First-principles data

CsTl2WCl8 (space group P2/m)
functional: r2SCAN+U+rVV10
effective mass of holes in a direction inclined at 2° to [101]: 0.71 m_e
b-axis hole effective mass: 0.85 m_e
effective mass of holes in a direction inclined at 14° to [10−1]: 27 m_e

red lead (Pb3O4)
functional: r2SCAN
hole effective mass in the ab plane: 1.9 m_e
c-axis hole effective mass: 1.5 m_e

NaAcCr2O8 (space group I-4m2)
functional: r2SCAN
hole effective mass in the ab plane: 4.6 m_e
c-axis hole effective mass: 9.5 m_e

NaPuO2 (space group C2/c)
functional: r2SCAN
b-axis hole effective mass: 4.7 m_e
hole effective mass at 5° from the normal to the ab plane: 7.1 m_e
hole effective mass m_h* at 5° from [100]: 14 m_e

MoO3 (space group R3c)
functional: r2SCAN
hole effective mass in the ab plane: 3.2 m_e
c-axis hole effective mass: 3.4 m_e

MnC6N2H4Br2 (space group P21)
functional: r2SCAN+rVV10
a-axis hole mass m_h,a: 0.71 m_e

AlMoSbO6 (space group P-31c)
functional: r2SCAN
hole effective mass in the ab plane: 10 m_e
c-axis hole effective mass: 11 m_e

C16H8F4I2N2O2 (space group P-1)
functional: r2SCAN+rVV10
effective hole mass along a direction tilted 6° from the normal to the b–c plane: 1.1 m_e
effective mass of holes at 18° to the ac-plane normal: 3.6 m_e
hole effective mass m_h* at 11° from [001]: 18 m_e

RbAgBe2F6 (space group C2/c)
functional: r2SCAN
b-axis hole effective mass: 8.0 m_e
a-axis hole mass m_h,a: 8.1 m_e

TiF3 (space group Cmmm)
functional: r2SCAN+U
a-axis hole mass m_h,a: 4.1 m_e
b-axis hole effective mass: 9.0 m_e
c-axis hole effective mass: 20 m_e

Rb4Sr3UO8 (space group R-3m)
functional: r2SCAN
hole effective mass in the ab plane: 1.9 m_e
c-axis hole effective mass: 2.4 m_e

Rb4I3Cl (space group Cmmm)
functional: r2SCAN+rVV10
c-axis hole effective mass: 1.3 m_e
b-axis hole effective mass: 22 m_e
a-axis hole mass m_h,a: 28 m_e

Ac2FeRhO6 (space group P21/c)
functional: r2SCAN+U
b-axis hole effective mass: 2.8 m_e
hole effective mass m_h* at 9° from [100]: 3.5 m_e
hole effective mass at 9° from the normal to the ab plane: 4.8 m_e

Na3LiTc2O6 (space group C2/m)
functional: r2SCAN
hole effective mass m_h* at 7° from [001]: 6.3 m_e
b-axis hole effective mass: 11 m_e
effective hole mass along a direction tilted 7° from the normal to the b–c plane: 11 m_e

Rb4NiAs2 (space group R-3m)
functional: r2SCAN+rVV10
hole effective mass in the ab plane: 3.9 m_e
c-axis hole effective mass: 17 m_e

AgHBr3 (space group P-1)
functional: r2SCAN+rVV10
hole effective mass m_h* at 4° from [010]: 0.70 m_e
hole effective mass m_h* at 11° from [100]: 6.0 m_e
hole effective mass at 10° from the normal to the ab plane: 32 m_e